| Crystal | Theory | Remark | Result |
|---|---|---|---|
| Ta2Ni (101) on CaH2 (011) | r²SCAN+rVV10 | this method failed a lab check: work of separation | work of separation 2.27 J/m² |
| MgS0.6875Se0.0625Te0.25/CdS0.8125Se0.1875 on a (001) InP substrate | HSE06+SOC | - | electron barrier from the first layer into the second -1.371 eV; hole barrier from the first layer into the second 0.192 eV; calculated first layer's gap 3.084 eV; calculated second layer's gap 1.905 eV |
| SrHg (100) on ZnSb (100) | r²SCAN+rVV10 | this method failed a lab check: work of separation | work of separation 1.38 J/m² |
| crystalline Au3Ta/a-HfO2 interface, with 7 O/nm² at the interface | r²SCAN | a learned potential made the glass; this method failed its lab check | effective work function 5.497 eV |